Calculated properties

According to SG4, Pb2SnSTe2 (P-3m1, #164) (remark: doubtful: it includes the strain energy of another functional's geometry) has an energy of formation of -0.36 eV/atom. According to LDA+U, Si substituting for Ge in spinel GeCu2O4 (I41/amd) (1 in 4) has a net spin moment of the cell of 0.000 μB and a largest spin moment on one atom of 0.645 μB. At the r2SCAN level, a neutral Ag vacancy defect (next to 10 Ag and 2 Se) in Ag5Se (P-62m, #189) (36-site supercell) shows a mean outward shift of the defect site's first shell of neighbours of -0.038 Å and a largest shift of a host atom of 0.128 Å. According to LDA, a neutral Ge vacancy defect (site 2 of 3) in ScGe3 (Cmcm, #63) (32-site supercell) has a density of states within about 0.4 eV of the Fermi level of 0.398 states/eV per atom. At the r2SCAN level, the (100) surface of MgPb4S4Se (Imm2) (6.1 Å film) shows a surface energy of 0.73 J/m2. According to r2SCAN+SOC, the (110) surface of TiPdZn2 (F-43m) (8.6 Å film) has a work function of 4.37 eV. According to PBEsol, the (101) surface of BaFe2Se4 (I4/m) (8.6 Å film) (remark: not the ground state; doubtful) has a density of states within about 0.2 eV of the Fermi level of 0.936 states/eV per atom. According to HSE06, Ge5SiC2 (Pm, #6) has a density of states within about 0.4 eV of the Fermi level of 0.088 states/eV per atom.